Computed values

reaction WHCl2(g) + e⁻ → WHCl⁺(g) + Cl(g) + 2e⁻
functional: ωB97M-V//ωB97X-D3(BJ)
remark: not checked against measurements
thermodynamic threshold energy at 0 K: 12.70 eV

the gas-phase dissociative ionization e⁻ + AlCl3(NH3) → AlCl2(NH3) + Cl⁺ + 2 e⁻
functional: B2GP-PLYP-D3(BJ)//ωB97X-D3(BJ)
remark: not checked against measurements
thermodynamic threshold energy at 0 K: 18.20 eV